How well do first-principles methods describe breyite (CaSiO3) (P-1)?

Debye temperature
- calculated, r2SCAN: 534 K
- lab: 594 K (wollastonite, from elastic constants)

Transverse speed of sound
- calculated, r2SCAN: 3.74 km/s
- lab: 4.26 km/s (wollastonite)

Static dielectric constant
- calculated, r2SCAN: 8.6
- lab: 6.17 (wollastonite, 293 K)
- lab: 6.6 (wollastonite)
- lab: 6 (wollastonite, at 10 kHz)
- lab: 6.2 (wollastonite)